Simulation summary

According to PBEsol, Pt2NiPdSi2 [P-4m2] (m/n superlattice, m = 1, n = 1) has a DOS near EF (about ±0.4 eV) of 0.425 states/eV per atom. At the HSE06@PBE level, 4H-ZnS [P63mc] shows a calculated band gap of 3.47 eV. When ZnS (P63mc) is measured, the band gap is 3.85 eV (4H). At the PBEsol level, RbLaZr2O6 [Amm2] (remark: doubtful) shows an electron effective mass m* of 0.74 mₑ. According to PBE+D3(BJ), a free-standing 2D crystal of ordered In0.5Ga0.5Te (180°-twisted bilayer, Te-on-Te stacking) has a calculated smallest valence-to-conduction band gap at the same k-point of 1.127 eV.